Calculated properties

V_O with added N near the a-Al2O3/a-SiO2 interface, within non-crystalline Al2O3, 0.6 Å from interface no. 1
functional: HSE06
remark: one site in one model; an unsure charge correction; this method missed its lab check
transition level above valence band of amorphous Al2O3 (+2/+1): 1.33 eV
transition level above valence band of amorphous Al2O3 (+1/0): 1.80 eV